First-principles data

trigonal Se (space group P3$_{2}$21), biaxial ε$_{∥}$ = -0.5%, (0001) plane / r²SCAN+D3(BJ) (remark: doubtful) / lattice constant a: 4.295 Å [lab value: unstrained Se (P3121): a = 4.36, c = 4.95 Å (298 K, crystalline)]
SnTiTe$_{4}$ (space group P2/m) / DFT-LDA (remark: doubtful: it includes the strain energy of another functional's geometry) / formation enthalpy: -0.4 eV per atom
Cr3GaO (space group Pm-3m), on the lattice of Cr3GaN / HSE06 hybrid DFT / maximum atom-resolved spin moment: 0.398 μ_B
Ni$_{2}$PtCo (space group P4mm) / EAM (force field) / bulk modulus K: 184 GPa
NaOH (space group R3m), [0001]–[11$\bar{2}$0] shear strain: +1.5% / DFT (PBEsol) / mean nearest-neighbour distance: 1.387 Å / smallest first-neighbour distance of sodium: 2.213 Å / first-shell Na bond distance (max.): 2.378 Å
AlB$_{3}$N$_{4}$ (space group Imm2), under 2 GPa pressure / HSE06@PBE / calculated band-gap energy: 3.6 eV
AlBiO$_{3}$ (space group P3m1) / PBE+D3(BJ) / crystal density: 7.124 g/cc / mean nearest-neighbour distance: 2.011 Å / lattice constant a: 3.333 Å / length of lattice vector c: 6.881 Å / average distance from the Bi site to its 6 nearest neighbors: 2.362 Å [lab value: AlBiO3 (perovskite, R3c): density 8.201 g/cm³ (from unit-cell volume)]
SnGe (space group C2/m) / PET-OMAD-S (machine-learned potential) (remark: without LO-TO splitting) / ω$_{max}$(Γ): 159 cm⁻¹